Simulation summary

| Compound | System | Functional | Internuclear distance of the scissile Ta–O bond to the leaving group [Å] | Absolute value of the imaginary frequency [cm⁻¹] |
|---|---|---|---|---|
| third transition state (TS3) in the mechanism by which H₃PO₄ breaks the Ta–O bond of TaO(OH)₂-OTaO(OH)₂ (a cluster representing Ta₂O₅) in water | 6 further explicit waters, etchant at 1 mol/L, a path on which the metal first binds the new group; at this point: H transfer | B3LYP-D4/C-PCM | 2.247 | 582 |